Simulation summary

HSE06 hybrid DFT run on CuAu-I ordered InGaAs2, Sb replacing Ga (Sb_Ga), an ordered alloy, in its lowest form at each charge (remark: not checked against measurements) finished: change in defect formation energy at -1.5% volumetric strain under hydrostatic deformation, charge state +1, Fermi level at the VBM = 120 meV, change in defect formation energy at +1.5% volumetric strain under hydrostatic deformation, charge state +1, Fermi level at the VBM = -117 meV, formation enthalpy change of the defect in charge state +1 with -2% equibiaxial strain in the (001) plane, Fermi energy at the valence-band edge = 255 meV, ΔE_form (-1% strain, uniaxial stress ∥ [100] of tetragonal cell, q = +1, E_F at VBM) = 89 meV, ΔE_form (+1% strain, uniaxial stress ∥ [100] of tetragonal cell, q = +1, E_F at VBM) = -42 meV
harmonic transition-state theory on rev-vdW-DF2 run on the reaction Al(C2H5)2(Cp)* → Al(C2H5)(Cp)* + C2H5* on Al/Ir-terminated IrAl(110) (remark: this method missed its lab check on barriers; an adsorbate's ring lies on the surface, and has nearly left its metal) finished: 200 °C forward rate constant, log10(k/s⁻¹) = 8.9, 300 °C forward rate constant, log10(k/s⁻¹) = 9.7, 400 °C forward rate constant, log10(k/s⁻¹) = 10.3, log10 of the reverse reaction rate per site in s⁻¹ at unit coverages and 300 °C = 5.7
r2SCAN+rVV10 run on amorphous SiOₓ with x = 1.75 (modelled as Si40O70), reaction Si-Si + HBr → Si-Br + H-Si of one molecule with one Si-Si bond, at one 2.32 Å bond picked as typical, with the attacked Si bonded to 3 O and 1 Si, and the leaving Si to 2 O and 2 Si at angles of 106°, 106° and 117° to the bond, in the product (remark: the glass is a bond-switching model; other bonds change too) finished: atoms-in-molecules (AIM) charge on the Si undergoing attack = 3.11 e, Bader charge of the leaving silicon = 1.94 e, atoms-in-molecules (AIM) net charge of the molecule's bromine = -0.67 e, net Bader charge on the transferring H = -0.76 e
RPBE//rev-vdW-DF2 run on SiBr2Cl* → SiBr2* + Cl* on the Sc/Si-terminated ScSi(010) surface (lattice constants c < a < b) (remark: not checked against measurements) finished: reaction energy at infinite separation of the adsorbed species = -1.23 eV
HSE06+rVV10 on r2SCAN+rVV10 geometries run on free-standing monolayer 1H-MoS2 with one Nb_Mo substitutional defect and one adsorbed Y atom (remark: the same calculation in r2SCAN+rVV10 missed its lab check) finished: binding strength at the deepest site, measured from the isolated atom (positive if bound) = 4.38 eV, penetration transition-state energy vs. free atom = 0.70 eV, energy at the most stable site relative to an adatom on the pristine sheet = -1.79 eV, transition-state energy for passing through the sheet, relative to an adatom on the pristine sheet = 3.29 eV
r2SCAN meta-GGA run on amorphous indium gallium oxide with an atomic In:Ga ratio of 2:1, O atom (bonded to 1 In and 2 Ga; 3.23 Å from the defect) at an O vacancy holding two H (charge +2; as one H on metal and a hydroxyl; the missing O was bonded to 2 In and 2 Ga; nearest metals Ga at 1.8 Å, Ga at 1.9 Å, In at 2.7 Å, In at 3.2 Å and Ga at 3.5 Å) (remark: not checked against measurements; a learned potential made the glass; includes a lasting rearrangement of the glass; without the cell's charged background, about 0.2 eV higher per unit of positive charge; with the core hole its sign may differ) finished: initial-state O 1s core-level binding energy shift relative to the O average in the defect-free film = 0.31 eV, O 1s binding energy shift in the initial-state approximation, relative to the same atom without the defect = 0.44 eV
r2SCAN on HSE06 geometries run on m-HfO2, complex formed by S replacing O and F replacing O (S_O–F_O), charge 0, spin 1/2, on the O site with 3 Hf at a mean 2.08 Å and the O site with 3 Hf at a mean 2.08 Å, about C1 symmetry, nucleus: F with 3 Hf at 2.14 to 2.30 Å, part of the defect, 2.3 Å from the atom with the most spin (remark: this charge is never the stable one) finished: spin density integrated over the atom's Voronoi cell = 0.043 electrons
TASK run on near-interface O vacancy in a-Al2O3/β-Ga2O3(-201), 5.0 Å into the amorphous Al2O3 from interface 1, at a site bonded to 3 Al (remark: one site in one model; one charge is only metastable; a lower structure may be missing; the same calculation in HSE06 missed its lab check) finished: E(+2/+1) − E_V(β-Ga2O3) = 4.81 eV, E(+2/0) − E_V(β-Ga2O3) = 4.26 eV
rev-vdW-DF2 run on CH2OH adsorbed on Ru(0001) precovered with 1.3 cod per nm², 1.59 nm² cell, cod: 1,5-cyclooctadiene (remark: this method missed its lab check on clean surfaces) finished: formation energy relative to CH4(g), H2O(g) and H2(g) = 0.89 eV
PBE0-D3(BJ)//ωB97X-D3(BJ) run on reactant complex of the gas-phase protolysis MoO2F2 + CH3CH(CH3)OH → MoO2(CH3CH(CH3)O)F + HF, singlet (remark: not checked against measurements) finished: H(298 K) − ΣH(free reactants, 298 K) = -62.2 kJ mol⁻¹
HSE06 hybrid DFT run on α-quartz SiO2, complex formed by a F interstitial defect and Ge replacing Si (F_i–Ge_Si), in its lowest form at each charge (remark: the supercell may bias an open shell's anisotropy; not checked against measurements) finished: dE_f/dε for biaxial strain in the (001) plane, tension positive, q = 0 = -29 meV/%, strain derivative of the defect formation energy for uniaxial stress along [100] (tensile strain positive), charge state 0, minimum over defect orientations = -18 meV/%, highest slope of formation energy vs. tensile strain among defect orientations, uniaxial stress along [100], charge 0 = -12 meV/%
DD-r2SCAN run on diamond cubic Si (Fd-3m, no. 227), complex formed by a Te substitutional and a Bi substitutional (Te_Si–Bi_Si), in its lowest form at each charge finished: minimum principal component of the elastic dipole tensor, charge state +1, Fermi level at the valence band maximum (positive for expansion) = 14.8 eV, intermediate principal value of the force dipole tensor (elastic dipole, positive for dilation of the crystal) in the +1 charge state, E_F at the valence band top = 14.8 eV, largest principal value of the elastic dipole tensor in charge state +1 with the Fermi level at the VBM (positive for lattice expansion) = 20.2 eV
r2SCAN meta-GGA run on O_i defect in amorphous In-Zn oxide, cation ratio In:Zn = 1:1, charge -1, with O bonded to In at 2.10 Å, In at 2.12 Å, In at 2.13 Å (remark: a learned potential made the glass) finished: Bader charge q_Bader of that O = -1.15 e
HSE06 hybrid DFT run on Ga7AlAs8 (F-43m), interstitial C, an ordered alloy finished: shortest C–As bond length, q = +1 = 1.79 Å, shortest C–As bond length, q = 0 = 1.84 Å, shortest C–As bond length, q = -1 = 1.90 Å
binary-encounter-Bethe (BEB) theory on Hartree-Fock orbitals with an ωB97M-V threshold run on gaseous Si(OH)(OEt)3, name: triethoxy(hydroxy)silane (remark: this method missed its lab check) finished: maximum total electron-impact ionization cross section = 23.8 Å²
DD-PBE0 on HSE06 geometries run on rutile TiO2, complex formed by F replacing O and Al replacing Ti (F_O–Al_Ti), charge +1, spin 1/2, about C1 symmetry, nucleus: O with 1 Al at 1.94 Å and 2 Ti at 2.16 to 2.17 Å, with the most spin finished: a_iso(¹⁷O) = -42.3 MHz, uniaxial hyperfine constant b of the oxygen-17 nucleus (A∥ = a + 2b) = -122 MHz, ¹⁷O C_Q = -13.0 MHz, spin density integrated over the atom's Voronoi cell = 0.819 electrons
rev-vdW-DF2 on r2SCAN+rVV10 geometries run on MgAl2O4 with an amorphous structure, one Ne atom, at one cell's lowest site, centred 2.33 Å from the nearest atom of the undisturbed glass, closest contact Ne to O 2.49 Å (remark: not checked against measurements; a learned potential made the glass) finished: solution energy E_sol (gas-phase reference, negative = bound) = 0.66 eV
HSE06 on r2SCAN geometries run on amorphous indium zinc oxide with an atomic In:Zn ratio of 2:1, In atom (bonded to 5 O; 3.86 Å from the defect) at an O vacancy (charge +2; the missing O was bonded to 4 In; nearest metals In at 2.4 Å, In at 2.5 Å, In at 2.5 Å, In at 2.7 Å and Zn at 3.5 Å) (remark: such values missed their lab check, which had only other elements; a learned potential made the glass) finished: ¹¹⁵In quadrupolar coupling constant C_Q = 425 MHz
optB86b-vdW on r2SCAN geometries run on Ru1 Ti1 (Pm-3m, no. 221), Na diffusing by the vacancy mechanism, on Ru's site, paired with a vacancy of Ru, rich limits set by the pure elements or spontaneous vacancies, ignoring other compounds (remark: the same calculation in r2SCAN missed its lab check; an upper bound; diffusion in real samples may be far faster) finished: Ru-rich activation energy for diffusion via equilibrium vacancies = 6.51 eV, Ti-rich activation energy for diffusion via equilibrium vacancies = 4.98 eV
r2SCAN+rVV10 + harmonic transition-state theory on rescaled r2SCAN geometries and vibrations run on N1 Nb1 (P-6m2, no. 187), interstitial C (C_i) diffusion, at rest C takes a site of N and pushes that atom out, in the slowest direction, along [001] (remark: not checked against measurements; most of the impurity would be trapped at vacancies, so a measured diffusivity would be lower) finished: log10 of the diffusion coefficient in m²/s at 100 °C = -45.5, log10 of the diffusion coefficient in m²/s at 400 °C = -28.3, log10 of the diffusion coefficient in m²/s at 800 °C = -20.4, effective activation energy of diffusivity, −k_B d(ln D)/d(1/T), at 400 °C = 2.85 eV, log10 of the diffusion pre-exponential factor D_0 (m²/s) at 400 °C = -7.0
ωB97M-V//ωB97X-D3(BJ) run on protolytic ligand substitution of WBr5(g) with CH3CH(CH3)OH(g) that produces W(CH3CH(CH3)O)Br4(g) and releases HBr(g) (remark: this method missed its lab check on activation energies; strong spin-orbit coupling is left out) finished: Δ‡H at 298 K (doublet PES, referenced to separated reactants) = -18.0 kJ mol⁻¹
DFT (PBEsol) run on TiN(111) with 1 ML O in the next-layer N positions and H on one third of the O, band of the antisymmetric Mo-O stretch of O bonded to Mo (one mode per cell) at the reacting site after the step O-H* + MoO2Cl2 → O-MoO2Cl* + HCl, 0.9 nm² cell (remark: not checked against measurements; an idealized termination; the product may have lower forms) finished: per-cell infrared absorption intensity for light polarized normal to the surface = 0.3 km/mol
HSE06 on r2SCAN geometries run on amorphous In-Zn oxide (In:Zn = 1:2), O atom (bonded to 2 In and 2 Zn; 2.42 Å from the defect) at an O vacancy holding one H (charge -1; as H on metal; the missing O was bonded to 4 Zn; nearest metals Zn at 1.7 Å, Zn at 1.7 Å, Zn at 1.9 Å, Zn at 2.3 Å and Zn at 3.2 Å) (remark: such values missed their lab check; a learned potential made the glass; it may ionize in a larger cell; metals trap two of the electrons, and in HSE06 such forms are almost never as stable as charge +1) finished: ¹⁷O QCC (C_Q) = 2.56 MHz
r2SCAN+rVV10 run on Ge(100) slab with I surface coverage of 6.3 atoms per square nanometre, built from the bare p(2×2) surface with buckled dimers, removal of one surface atom as GeI2(g), 1.28 nm² cell (remark: not checked against measurements; an upper bound) finished: ΔE_rem (minimum over sites found, any ligands supplied by the surface) = 3.52 eV
r2SCAN meta-GGA run on Cu2O (Pn-3m), Na on Cu's site next to interstitial H, charge +1, C1 symmetry, local vibrational mode: the highest of 6, mainly a stretch of O-H (remark: the structure may be metastable in r2SCAN) finished: Δω_harm (H→D at the defect) = -915.7 cm^-1, harmonic H/D frequency ratio with the defect's H replaced by D = 1.373, harmonic wavenumber shift Δν for ¹⁸O-for-¹⁶O substitution at one oxygen atom 0.98 Å from the defect's hydrogen = -11.1 cm^-1
HSE06 at r2SCAN's lattice run on C (Fd-3m, no. 227), complex formed by interstitial C and interstitial C (C_i–C_i), charge 0, C1 symmetry, local vibrational mode: the 2nd highest of 5 found about its light atoms (remark: the defect has a further local mode, which wasn't calculated) finished: vibrational frequency in the harmonic approximation = 1881 cm^-1
DFT (PBEsol) run on bcc Nb, migration of the Ti_Nb–V_Nb pair, path: the lowest for long-range travel (remark: this method makes the host too soft in shear; a rival form or path lies close; an unconfirmed saddle; this method missed its lab check) finished: dE_m/dε for in-plane biaxial strain, (110) plane (ε > 0 in tension, min. over orientations) = -70 meV/%, dE_m/dε for in-plane biaxial strain, (110) plane (ε > 0 in tension, max. over orientations) = 65 meV/%, minimum strain derivative of the migration barrier over orientations, uniaxial stress along [100] (tensile strain positive) = -6 meV/%, upper limit over orientations of the slope of hopping barrier versus tensile strain, uniaxial loading along [100] = 6 meV/%
harmonic transition-state theory on r2SCAN+rVV10//rev-vdW-DF2 run on reaction Ru(tmm)(CO)3* → Ru(CH2C(CH)CH2)(CO)3* + H* on Al-terminated RuAl(100) precovered with 3.1 CH3CH(CH2)CH3 per nm², 1.61 nm² cell, tmm: trimethylenemethane (remark: the same calculation in rev-vdW-DF2 missed its lab check on clean surfaces' barriers; may be too fast, as any rise to the separated fragments isn't counted) finished: 200 °C forward rate constant, log10(k/s⁻¹) = -2.7, 300 °C forward rate constant, log10(k/s⁻¹) = -0.1, 400 °C forward rate constant, log10(k/s⁻¹) = 1.8, log10 of the reactive uptake coefficient at 300 °C, excluding site blocking by the layer = -9.1
r2SCAN meta-GGA run on amorphous indium gallium oxide with an atomic In:Ga ratio of 1:1, Ga atom (bonded to 4 O; to 5 O without the defect; 2.40 Å from the defect) at an O vacancy (charge 0; the missing O was bonded to 3 In and 1 Ga; nearest metals In at 1.7 Å, In at 2.0 Å, In at 2.4 Å, Ga at 2.4 Å and Ga at 3.4 Å) (remark: not checked against measurements; a learned potential made the glass; with the core hole its sign may differ) finished: initial-state Ga 1s core-level binding energy shift relative to the Ga average in the defect-free film = 0.34 eV, Ga 1s binding energy shift in the initial-state approximation, relative to the same atom without the defect = 0.43 eV
HSE06 on r2SCAN+rVV10 geometries run on antipolar orthorhombic (Pbca) HfO2 with Y on 6.25% of the cation sites and compensating vacancies on 1.56% of the O sites, clamped to the polar phase's (001) plane at +1% biaxial strain, in its own lowest orientation, one quasi-random Hf30Y2O63 cell (remark: not checked against measurements) finished: theoretical E_g (counting any defect levels) = 5.49 eV
rev-vdW-DF2 run on reaction Hf(cyclo[CCHCHCHCH])Cl* → Hf(cyclo[CCHCHCHCH])* + Cl* on Hf/N-terminated HfN(100) (remark: this method puts whole depositions too far uphill) finished: reaction energy at infinite separation of the adsorbed species = 0.95 eV
B3LYP-D4/C-PCM run on the aqueous cleavage of the Si-O bond of Si(OSiH3)(OH)2-OH (a cluster model of SiO2) by OH⁻, 3 further explicit waters, etchant at 1 mol/L, associative path (remark: this method missed its lab check) finished: Gibbs energy change at 25 °C on going from the structure at the foot of the ωB97M-V barrier to the one at its top = 69.2 kJ mol⁻¹